First-principles data

| crystal | space group | system | method | remark | ¹⁷⁵Lu isotropic hyperfine parameter a [MHz] | anisotropic ¹⁷⁵Lu hyperfine constant b (A∥ = a + 2b) [MHz] |
|---|---|---|---|---|---|---|
| monoclinic hafnium oxide | P2_1/c | lutetium-yttrium pair (LuHf–YHf), charge -1, spin 1/2, about C1 symmetry, nucleus: Lu with 7 O at 2.16 to 2.29 Å, part of the defect, 2.24 Å from the atom with the most spin | DD-PBE0 on HSE06 geometries | this charge is never the stable one; the isotropic part lacks core polarization | -31.4 | 1.31 |